LaRu3C2 (space group #191), neutral Ru-on-La antisite, 36-atom supercell by DFT (PBE) → mean radial displacement of the defect's first coordination shell (positive outward) -0.053 Å, displacement d_max of the most displaced host atom 0.219 Å
cubic antiperovskite Li3OCl, neutral O vacancy, 40-atom supercell by r2SCAN meta-GGA → mean radial displacement of the defect's first coordination shell (positive outward) 0.070 Å, displacement d_max of the most displaced host atom 0.070 Å
Hf2Ta3C5 (space group #12), neutral Hf vacancy, 30-atom supercell by DFT (PBEsol) → mean radial displacement of the defect's first coordination shell (positive outward) 0.056 Å, displacement d_max of the most displaced host atom 0.092 Å
YNbSi4 (space group #38), neutral Y vacancy, 30-atom supercell by DFT (PBE) → mean radial displacement of the defect's first coordination shell (positive outward) -0.110 Å, displacement d_max of the most displaced host atom 0.219 Å
hexagonal perovskite RbNiCl3, neutral Rb vacancy, 30-atom supercell by DFT (PBEsol) → mean radial displacement of the defect's first coordination shell (positive outward) 0.036 Å, displacement d_max of the most displaced host atom 0.063 Å
In5P2AsSb2 (space group #1), neutral Sb vacancy (site 1 of 2), 30-atom supercell by r2SCAN meta-GGA → mean radial displacement of the defect's first coordination shell (positive outward) -0.445 Å, displacement d_max of the most displaced host atom 0.669 Å
SnSi5C6 (space group #157), neutral C vacancy (site 2 of 3), 36-atom supercell by DFT (PBE) → mean radial displacement of the defect's first coordination shell (positive outward) -0.044 Å, displacement d_max of the most displaced host atom 0.152 Å
Ta2O5 (space group #65), neutral O vacancy (site 1 of 3), 28-atom supercell by DFT (PBEsol) → mean radial displacement of the defect's first coordination shell (positive outward) 0.056 Å, displacement d_max of the most displaced host atom 0.215 Å
HfWTi2O8 (space group #35), neutral O vacancy (site 3 of 4), 24-atom supercell by DFT (PBEsol) → mean radial displacement of the defect's first coordination shell (positive outward) -0.223 Å, displacement d_max of the most displaced host atom 0.310 Å
CoNi (space group #166), neutral Co vacancy, 32-atom supercell by r2SCAN meta-GGA → mean radial displacement of the defect's first coordination shell (positive outward) -0.032 Å, displacement d_max of the most displaced host atom 0.036 Å
antifluorite K2OsBr6, neutral K vacancy, 36-atom supercell by DFT (PBEsol) → mean radial displacement of the defect's first coordination shell (positive outward) 0.025 Å, displacement d_max of the most displaced host atom 0.025 Å
YAlO3 (space group #155), neutral Al vacancy, 40-atom supercell by r2SCAN meta-GGA → mean radial displacement of the defect's first coordination shell (positive outward) 0.299 Å, displacement d_max of the most displaced host atom 1.115 Å
Al4PAs3 (space group #38), neutral Al vacancy (next to 3 As and 1 P), 64-atom supercell by r2SCAN meta-GGA → mean radial displacement of the defect's first coordination shell (positive outward) -0.086 Å, displacement d_max of the most displaced host atom 0.136 Å
rutile TiO2 (space group P42/mnm), neutral Ti vacancy, 24-atom cell by DFT (PBEsol) → mean radial displacement of the defect's first coordination shell (positive outward) 0.163 Å, displacement d_max of the most displaced host atom 0.427 Å
C (space group C2/m), neutral C vacancy (site 1 of 2), 36-atom cell by rev-vdW-DF2 → mean radial displacement of the defect's first coordination shell (positive outward) 0.045 Å, displacement d_max of the most displaced host atom 0.169 Å
HfTiSi4 (space group #38), neutral Hf vacancy, 30-atom supercell by DFT (PBEsol) → mean radial displacement of the defect's first coordination shell (positive outward) -0.129 Å, displacement d_max of the most displaced host atom 0.239 Å